Calculations on a coherent epitaxial Co film on Al(110) with PBEsol (remark: the same calculation in r2SCAN+rVV10 missed its lab check on wetting; two layers have merged into one denser, buckled layer; a layer relaxed to another structure in this method; includes a change of the substrate itself; a form with a torn or sheared substrate is lower) yield an energy to add 3 monolayers together from the unstrained bulk metal, per cell with one atom in each of 0.41 eV.